Mg<sub>3</sub>Zn<sub>8</sub>SnTe<sub>12</sub> (P1) was studied in HSEsol, where its calculated E<sub>g</sub> (with SOC) equals 1.26 eV, its theoretical density equals 5.15 g/cc and its formation energy with respect to competing phases equals 59 meV atom⁻¹.